First-principles data

gas-phase electron-impact dissociative ionization e + H2S → SH⁺ + H + 2e by B2GP-PLYP-D3(BJ)//ωB97X-D3(BJ) (remark: not checked against measurements) -> 0 K thermochemical threshold energy 14.02 eV
hydroxylated α-Al2O3(0001) slab carrying 15.3 bridging OH groups per square nanometer of surface, O atom (in C2H6AlO3; bonded to 2 O) of the adsorbed product of the step O-AlMe2* + O3 → O-AlMe(OOOMe)* (earlier: AlMe3 monomer binds at O-H and loses Me as CH4), coverage 0.73 per nm² by r2SCAN on r2SCAN+rVV10 geometries (remark: the product may have lower forms) -> ground-state Bader charge of O -0.09 e
reaction MoH2(EtCp)2(g) + 4 CH3CH2OH(g) → Mo(s) + 4 CH3CHO(g) + 7 C2H4(g) by ωB97M-V with measured sublimation enthalpies (remark: this method missed its lab check) -> heat of reaction at 298 K (ΔH) 4.89 eV
clean W(110) surface, reaction C4H7O* + H2O → butanal + OH* at a full inhibitor layer of butanal (bound by butanal → C4H7O* + ½ H2; 4.0 per nm²), 1.48 nm² cell, gas at 10 Pa by transition-state theory on optB88-vdW//r2SCAN+rVV10 (remark: r2SCAN+rVV10 missed its lab check on layers' densities and losses; a higher saddle may lie on the way) -> Arrhenius activation energy E_a with the adsorbed state as initial state, T = 250 °C 1.33 eV, log k (base 10, k in s⁻¹) for the surface reaction from the adsorbed state at 250 °C 0.3, log10 of the back-reaction rate constant in s⁻¹ at 250 °C 3.3, log10 γ (γ = reaction probability per collision) at 250 °C -11.7